Computed values

When Hf_Y-F_O in cubic yttrium(III) oxide (charge 0, on the Y site with 6 O at 2.25 to 2.33 Å, atom: Hf with 5 O at 2.07 to 2.23 Å, part of the defect) is calculated with r2SCAN meta-GGA, the net Bader charge on Hf in the ground state is 1.66 e.